Simulation summary

CaBiO<sub>2</sub>I [I4mm] / DD-r²SCANH with spin-orbit coupling / calculated E<sub>g</sub>: 3.1 eV
Zn<sub>2</sub>GaO<sub>2</sub>N [Cmc2<sub>1</sub>] / HSE06 hybrid DFT / calculated E<sub>g</sub>: 2.7 eV